Simulation summary

According to LDA, intermetallic Mo4Al (I4/m) (remark: doubtful: it includes the strain energy of another functional's geometry) has an E_form of -0.1 eV/atom.

According to LDA, TaMo2Se2Te4 (P3m1) has an E_form of -0.5 eV/atom.

According to PET-OMat-S+D3(BJ) (machine-learned potential), Sc2In2SeS5 (Cm) has an E_form of -1.3 eV/atom.

At the r2SCAN+rVV10 level, intermetallic Ca2Co3Ag (R-3m) shows an E_form of 0.1 eV/atom.

At the PBEsol level, Ba3CaS4 (Pmma) shows an E_form of -2.1 eV/atom.

According to MACE-MPA-0 (machine-learned potential), Ca4Ir4Si3Ge (R3) has an E_form of -0.7 eV/atom.

According to PBEsol, Y2ZrC3 (P-3m1) has an E_form of -0.3 eV/atom.

At the r2SCAN level, magnesium molybdenum fluoride (MgMoF6) (P-31c) shows an E_form of -3.1 eV/atom.

According to r2SCAN, Cr8Al (I4/mmm) has an E_form of 0.2 eV/atom.

At the LDA level, scandium ruthenium antimonide (ScRu2Sb2) (I4/mmm) (remark: doubtful: it includes the strain energy of another functional's geometry) shows an E_form of -0.1 eV/atom.

At the rev-vdW-DF2 level, tungsten niobium selenide (WNb3Se8) (P-6m2) shows an E_form of -0.8 eV/atom.

According to LDA, intermetallic Pt4Ag3 (I4/mmm) (remark: doubtful: it includes the strain energy of another functional's geometry) has an E_form of 0.0 eV/atom.

According to HSE06, cadmium mercury zinc sulfide (Cd3HgZn4S8) (R3m) has an E_form of -0.7 eV/atom.

According to HSE06, WCu8 (I4/mmm) has an E_form of 0.2 eV/atom.

At the rev-vdW-DF2 level, VSnSe3Te (Cm) shows an E_form of -0.4 eV/atom.

At the rVV10 level, intermetallic Cu2InSn (Pmmn) (initial space group Pmmn) (remark: doubtful: it includes the strain energy of another functional's geometry) shows an E_form of 0.0 eV/atom.